DFT results

| crystal | symmetry | method | remark | result |
|---|---|---|---|---|
| monoclinic Al₂In₃GaN₂As₄ | Cm | r²SCAN | - | crystal density 5.294 g/cc; nearest-neighbor distance averaged over all atoms 2.263 Å; unit-cell parameter a 20.08 Å; lattice constant b 3.812 Å; c-axis lattice parameter 6.899 Å; conventional unit-cell parameter β 109.1 deg |
| monoclinic Ti₃Co₂Ni₂Zn | Cm | PBEsol | - | crystal density 7.399 g/cc; nearest-neighbor distance averaged over all atoms 2.466 Å; avg. distance from Co to its 8 NNs 2.533 Å; avg. distance from Ni to its 8 NNs 2.533 Å |
| monoclinic WPO₄F | C2/c | PBEsol | - | crystal density 5.312 g/cc; nearest-neighbor distance averaged over all atoms 1.665 Å; avg. distance from W to its 6 NNs 1.982 Å |
| Ir3RhCo4Al8 | P4/mmm | r²SCAN | doubtful | crystal density 9.386 g/cc; nearest-neighbor distance averaged over all atoms 2.514 Å; unit-cell parameter a 5.851 Å; c-axis lattice parameter 5.846 Å; avg. distance from Rh to its 8 NNs 2.550 Å; avg. distance from Ir to its 8 NNs 2.546 Å |
| Nb2TaV2Al | C2/m | r²SCAN | - | crystal density 8.483 g/cc; nearest-neighbor distance averaged over all atoms 2.663 Å; unit-cell parameter a 8.852 Å; lattice constant b 4.945 Å; c-axis lattice parameter 5.392 Å; conventional unit-cell parameter β 124.7 deg |
| tetragonal Cd₂Au₂InSn | P4̄m2 | r²SCAN | - | crystal density 10.11 g/cc; nearest-neighbor distance averaged over all atoms 2.831 Å; avg. distance from Sn to its 4 NNs 2.829 Å; avg. distance from In to its 4 NNs 2.836 Å |
| monoclinic HgIn₂PbI₄ | C2/m | r²SCAN | - | crystal density 6.017 g/cc; nearest-neighbor distance averaged over all atoms 3.274 Å; unit-cell parameter a 14.30 Å; lattice constant b 4.737 Å; c-axis lattice parameter 10.14 Å; conventional unit-cell parameter β 113.0 deg |
| BaCaAg2SeTeF2 | Imm2 | HSE06 | - | crystal density 5.993 g/cc; nearest-neighbor distance averaged over all atoms 2.619 Å; unit-cell parameter a 6.055 Å; lattice constant b 6.139 Å; c-axis lattice parameter 19.01 Å; avg. distance from Ba to its 4 NNs 2.712 Å |
| orthorhombic K₄AgAu₃C₈ | Fmmm | HSE06 | - | crystal density 3.784 g/cc; nearest-neighbor distance averaged over all atoms 1.932 Å; unit-cell parameter a 10.32 Å; lattice constant b 10.42 Å; c-axis lattice parameter 15.52 Å; avg. distance from Ag to its 2 NNs 2.008 Å |
| monoclinic Ba₂As₅P | Cm | HSE06 | - | crystal density 5.126 g/cc; nearest-neighbor distance averaged over all atoms 2.587 Å; unit-cell parameter a 11.95 Å; lattice constant b 8.022 Å; c-axis lattice parameter 5.007 Å; conventional unit-cell parameter β 113.3 deg |
| RbTlIn2I3Cl | Pm | PBEsol | - | crystal density 4.865 g/cc; nearest-neighbor distance averaged over all atoms 3.250 Å; unit-cell parameter a 8.336 Å; lattice constant b 4.850 Å; c-axis lattice parameter 8.345 Å; conventional unit-cell parameter β 108.8 deg |
| tetragonal TiSiO₄ (titanium orthosilicate) | I4₁/a | r²SCAN | - | crystal density 4.365 g/cc; nearest-neighbor distance averaged over all atoms 1.709 Å; avg. distance from Ti to its 8 NNs 2.102 Å |
| monoclinic Sn₃Sb₆Te₁₁Se | Cm | r2SCAN+rVV10 | - | crystal density 6.291 g/cc; nearest-neighbor distance averaged over all atoms 3.020 Å; unit-cell parameter a 7.492 Å; lattice constant b 12.96 Å; c-axis lattice parameter 14.20 Å; conventional unit-cell parameter β 100.2 deg |
| SrPbCa2Zn2S6 | Amm2 | r²SCAN | - | crystal density 4.129 g/cc; nearest-neighbor distance averaged over all atoms 2.529 Å; unit-cell parameter a 10.75 Å; lattice constant b 3.958 Å; c-axis lattice parameter 13.19 Å; avg. distance from Pb to its 6 NNs 3.047 Å |
| Cu8Sn3 | C2/m | r²SCAN | - | crystal density 9.056 g/cc; nearest-neighbor distance averaged over all atoms 2.664 Å; unit-cell parameter a 8.550 Å; lattice constant b 3.789 Å; c-axis lattice parameter 10.05 Å; conventional unit-cell parameter β 103.2 deg |
| ScNbFeGe2 | C2/m | r²SCAN | - | crystal density 7.001 g/cc; nearest-neighbor distance averaged over all atoms 2.465 Å; unit-cell parameter a 9.997 Å; lattice constant b 3.848 Å; c-axis lattice parameter 9.440 Å; conventional unit-cell parameter β 117.7 deg |
| monoclinic BaSr₃Cu₂As₂O₂ | Pm | HSE06 | - | crystal density 5.315 g/cc; nearest-neighbor distance averaged over all atoms 2.323 Å; unit-cell parameter a 6.761 Å; lattice constant b 4.096 Å; c-axis lattice parameter 8.408 Å; conventional unit-cell parameter β 107.9 deg |
| cubic Sr₃CaSe₄ | Pm3̄m | PBEsol | - | crystal density 4.457 g/cc; nearest-neighbor distance averaged over all atoms 3.066 Å; unit-cell parameter a 6.132 Å; avg. distance from Sr to its 6 NNs 3.066 Å; avg. distance from Ca to its 6 NNs 3.066 Å |
| tetragonal LaPd₄Al₂ | I4/mmm | r²SCAN | - | crystal density 8.459 g/cc; nearest-neighbor distance averaged over all atoms 2.734 Å; unit-cell parameter a 6.685 Å; c-axis lattice parameter 5.434 Å; avg. distance from Al to its 10 NNs 2.752 Å |
| monoclinic Ba₅CaO₆ | C2/m | HSE06 | - | crystal density 5.733 g/cc; nearest-neighbor distance averaged over all atoms 2.608 Å; unit-cell parameter a 6.642 Å; lattice constant b 11.51 Å; c-axis lattice parameter 6.611 Å; conventional unit-cell parameter β 109.5 deg |
| orthorhombic MoWCrPdN | Pmmm | r²SCAN | - | crystal density 11.68 g/cc; nearest-neighbor distance averaged over all atoms 2.150 Å; avg. distance from Mo to its 2 NNs 2.042 Å; avg. distance from W to its 2 NNs 2.035 Å |
| Rb2Na2Pb4Sb3As | Cm | PBEsol | - | crystal density 5.941 g/cc; nearest-neighbor distance averaged over all atoms 3.042 Å; unit-cell parameter a 25.16 Å; lattice constant b 4.483 Å; c-axis lattice parameter 7.739 Å; conventional unit-cell parameter β 107.9 deg |
| rhombohedral Mg₃ZnIn₄As₄Se₄ | R3m | HSE06 | - | crystal density 4.630 g/cc; nearest-neighbor distance averaged over all atoms 2.574 Å; unit-cell parameter a 8.511 Å; c-axis lattice parameter 20.81 Å; avg. distance from Zn to its 4 NNs 2.537 Å; avg. distance from Mg to its 4 NNs 2.604 Å |
| monoclinic Tl₂SnF₂Br₃Cl | Cm | r2SCAN+rVV10 | - | crystal density 5.871 g/cc; nearest-neighbor distance averaged over all atoms 2.454 Å; unit-cell parameter a 9.067 Å; lattice constant b 10.08 Å; c-axis lattice parameter 6.814 Å; conventional unit-cell parameter β 130.2 deg |
| hexagonal Gd₃Ag₃Si₂Ge | P6̄2m | PBEsol | - | crystal density 8.556 g/cc; nearest-neighbor distance averaged over all atoms 2.762 Å; unit-cell parameter a 7.009 Å; c-axis lattice parameter 4.216 Å; avg. distance from Si to its 9 NNs 2.871 Å; avg. distance from Ge to its 9 NNs 2.817 Å |
| Mn2Fe4MgZnN2 | I4/mmm | r²SCAN | - | crystal density 6.384 g/cc; nearest-neighbor distance averaged over all atoms 2.083 Å; unit-cell parameter a 5.372 Å; c-axis lattice parameter 8.129 Å; avg. distance from Zn to its 12 NNs 2.750 Å; avg. distance from Mg to its 12 NNs 2.750 Å |
| tetragonal Zr₂Ir₂Cu₂AlGa | P4̄m2 | r²SCAN | - | crystal density 10.56 g/cc; nearest-neighbor distance averaged over all atoms 2.715 Å; avg. distance from Al to its 8 NNs 2.712 Å; avg. distance from Ga to its 8 NNs 2.734 Å |
| orthorhombic Co₄Ni₅Pt | Amm2 | r²SCAN | - | crystal density 10.78 g/cc; nearest-neighbor distance averaged over all atoms 2.477 Å; unit-cell parameter a 3.514 Å; lattice constant b 3.519 Å; c-axis lattice parameter 18.04 Å; avg. distance from Pt to its 12 NNs 2.546 Å |
| Sc3RhGaAl2SnGe | Pm | r²SCAN | - | crystal density 5.573 g/cc; nearest-neighbor distance averaged over all atoms 2.664 Å; unit-cell parameter a 6.789 Å; lattice constant b 4.104 Å; c-axis lattice parameter 6.804 Å; conventional unit-cell parameter β 119.7 deg |
| BiSbAsP | P1 | r²SCAN | - | crystal density 6.824 g/cc; nearest-neighbor distance averaged over all atoms 2.670 Å; unit-cell parameter a 5.983 Å; lattice constant b 5.984 Å; c-axis lattice parameter 7.058 Å; avg. distance from As to its 6 NNs 3.027 Å |
| orthorhombic CeCoIrB₂C | F222 | r²SCAN | - | crystal density 9.954 g/cc; nearest-neighbor distance averaged over all atoms 1.910 Å; avg. distance from Ir to its 4 NNs 2.134 Å; avg. distance from Co to its 4 NNs 2.134 Å |
| cubic Ti₆TeSe | Pm3̄ | r²SCAN | - | crystal density 6.182 g/cc; nearest-neighbor distance averaged over all atoms 2.609 Å; unit-cell parameter a 5.100 Å; avg. distance from Te to its 12 NNs 2.856 Å; avg. distance from Se to its 12 NNs 2.846 Å |